Calculated properties

PET-OMat-S+D3(BJ) (machine-learned potential) run on In8SeS7 in P3m1, at 0.5 GPa finished: V/N = 26.3 Å³ per atom
DFT (PBEsol) run on Pt2GaSb in Pmn2_1, orthorhombic finished: V/N = 17.7 Å³ per atom